{"compound": "Mg2FeTaO6", "space_group": "R3", "system": "neutral Ta vacancy, 40-atom cell", "method": "LDA+U", "remark": "not the ground state", "net spin magnetisation per cell [μ_B]": 15, "largest atomic spin magnetic moment [μ_B]": 4.144}
{"compound": "CsNa2CuO2", "space_group": "I4/mmm", "system": "neutral vacant Cs site, supercell of 30 atoms", "method": "N12", "net spin magnetisation per cell [μ_B]": 1, "largest atomic spin magnetic moment [μ_B]": 0.079}
{"compound": "Na2ThF6", "space_group": "P321", "system": "neutral F vacancy (12-fold site), 27-atom cell", "method": "r2SCAN+D3(BJ)", "net spin magnetisation per cell [μ_B]": 1, "largest atomic spin magnetic moment [μ_B]": 0.117}
{"compound": "Mg2Zn6S7Se", "space_group": "Cm", "system": "neutral vacant Mg site (site 1 of 2), supercell of 32 atoms", "method": "r2SCAN+rVV10", "remark": "doubtful: the moment doesn't fit the electron count, so bands are partly filled on this k-mesh", "net spin magnetisation per cell [μ_B]": 1.866, "largest atomic spin magnetic moment [μ_B]": 0.379}
{"compound": "YScGe2O7", "space_group": "C2", "system": "neutral antisite Sc on the Ge sublattice, supercell of 33 atoms", "method": "optPBE-vdW", "net spin magnetisation per cell [μ_B]": 1, "largest atomic spin magnetic moment [μ_B]": 0.488}
{"compound": "Li3VF6", "space_group": "C2/c", "system": "neutral V-on-Li antisite (site 5 of 5), 60-atom cell", "method": "WC", "net spin magnetisation per cell [μ_B]": 16, "largest atomic spin magnetic moment [μ_B]": 1.885}
{"compound": "KBr3", "space_group": "R-3m", "system": "Te replacing Br (2-fold site), substitution level 1/24", "method": "AM05", "net spin magnetisation per cell [μ_B]": 1, "largest atomic spin magnetic moment [μ_B]": 0.441}
{"compound": "FeAs2O", "space_group": "Pmc2_1", "system": "neutral O self-interstitial, supercell of 32 atoms", "method": "rVV10", "net spin magnetisation per cell [μ_B]": 0.025, "largest atomic spin magnetic moment [μ_B]": 3.081}
{"compound": "Nb2O5", "space_group": "P-1", "system": "Ni substituting for Nb, 1 in 8", "method": "SOGGA", "net spin magnetisation per cell [μ_B]": 2.999, "largest atomic spin magnetic moment [μ_B]": 1.061}
{"compound": "tetragonal HfO2", "system": "Re replacing Hf, substitution level 1/16", "method": "r2SCAN meta-GGA", "net spin magnetisation per cell [μ_B]": 1, "largest atomic spin magnetic moment [μ_B]": 0.582}
{"compound": "CdGa2Se2Te2", "space_group": "P1", "system": "Ge substituting for Ga (site 1 of 2), 1 in 10", "method": "DFT (PBEsol)", "remark": "doubtful: the moment doesn't fit the electron count, so bands are partly filled on this k-mesh", "net spin magnetisation per cell [μ_B]": 0.893, "largest atomic spin magnetic moment [μ_B]": 0.123}
{"compound": "ordered AlAs0.8Sb0.2", "space_group": "Imm2", "system": "neutral vacant As site (site 1 of 2), supercell of 30 atoms", "method": "DFT-LDA", "remark": "doubtful: the moment doesn't fit the electron count, so bands are partly filled on this k-mesh", "net spin magnetisation per cell [μ_B]": 0.780, "largest atomic spin magnetic moment [μ_B]": 0.044}